DFT results

* (11-20)-oriented ZrMoN2 surface (P-6m2), 7.5 Å film: DFT-PBE surface energy per unit area 1.5 J/m2
* (001)-oriented Nb4AlTe8 surface (F-43m), 5.6 Å film: DFT-PBE surface energy per unit area 0.3 J/m2
* (10-10)-oriented ZrNiAl surface (P-62m), 11.9 Å film: DFT (r2SCAN) (remark: doubtful: it includes the strain energy of another functional's geometry) surface energy per unit area 2.3 J/m2
* (100)-oriented RuNiGe2 surface (P21), 9.5 Å film: DFT-PBE surface energy per unit area 1.4 J/m2
* (111)-oriented fluorite-type CoSi2 surface, 9.2 Å film: vdW-DF-cx (remark: doubtful: it includes the strain energy of another functional's geometry) surface energy per unit area 1.9 J/m2
* (10-10)-oriented BaTaS3 surface (P63/mmc), 5.9 Å film: DFT (r2SCAN) (remark: doubtful: it includes the strain energy of another functional's geometry) surface energy per unit area 0.3 J/m2
* (111)-oriented Pd surface, 4.5 Å film: DFT-PBE (remark: doubtful: it includes the strain energy of another functional's geometry) surface energy per unit area 1.4 J/m2 [experimental value: Pd (fcc, Fm-3m): mean surface energy 2.1 J/m²]
* (11-20)-oriented ordered Mg0.5Zn0.5O surface (P3m1), 8.2 Å film: revPBE (remark: doubtful: it includes the strain energy of another functional's geometry) surface energy per unit area 1.2 J/m2
* (001)-oriented wolframite-type InTaO4 surface, 10.3 Å film: SevenNet-0 (machine-learned potential) surface energy per unit area 1.1 J/m2
* (10-10)-oriented Ni6Ge2P surface (P-62m), 15.9 Å film: MACE-MPA-0 (machine-learned potential) surface energy per unit area 1.6 J/m2
* (100)-oriented CoNiGeSi surface (P21), 13.5 Å film: PW91 (remark: doubtful: it includes the strain energy of another functional's geometry) surface energy per unit area 0.7 J/m2
* (001)-oriented C49 TiSi2 surface, 7.1 Å film: revPBE (remark: doubtful: it includes the strain energy of another functional's geometry) surface energy per unit area 1.5 J/m2
* (110)-oriented RuZnB4 surface (Pmm2), 4.9 Å film: PET-OMat-S (machine-learned potential) surface energy per unit area 0.5 J/m2
* (11-20)-oriented ordered Ga0.6Al0.4As surface (R3m), 6.0 Å film: DFT-PBEsol surface energy per unit area 0.8 J/m2
* (100)-oriented NiAgCu2 surface (I-4m2), 3.7 Å film: DFT (LDA) (remark: doubtful: it includes the strain energy of another functional's geometry) surface energy per unit area 1.8 J/m2
* (110)-oriented Heusler Ru2FeSn surface, 8.7 Å film: WC (remark: doubtful: it includes the strain energy of another functional's geometry) surface energy per unit area 2.0 J/m2
* SiGeO4 (P21), (100) surface, 4.4 Å film: DFT (LDA) (remark: doubtful: it includes the strain energy of another functional's geometry) surface energy per unit area 0.6 J/m2
* (110)-oriented CsCl-type CsI surface, 19.1 Å film: DFT-PBE (remark: doubtful: it includes the strain energy of another functional's geometry) surface energy per unit area 0.1 J/m2
* (001)-oriented B20 MnSi surface, 8.9 Å film: r²SCAN+rVV10 (remark: doubtful: it includes the strain energy of another functional's geometry) surface energy per unit area 2.1 J/m2
* (100)-oriented MnFeGe2 surface (P21), 13.9 Å film: DFT-PBE (remark: doubtful: it includes the strain energy of another functional's geometry) surface energy per unit area 1.2 J/m2
* (001)-oriented Ag2CuAl2 surface (C2/m), 13.9 Å film: PET-OMat-S (machine-learned potential) surface energy per unit area 1.0 J/m2
* (110)-oriented chalcopyrite AgGaS2 surface, 4.0 Å film: DFT-PBE (remark: doubtful: it includes the strain energy of another functional's geometry) surface energy per unit area 0.3 J/m2
* B2AlAsSb2 (P3m1), (11-20) surface, 5.7 Å film: DFT-PBEsol surface energy per unit area 1.0 J/m2
* (001)-oriented TiMo surface (P21/m), 10.1 Å film: PET-MAD-S 1.6 (machine-learned potential) surface energy per unit area 2.6 J/m2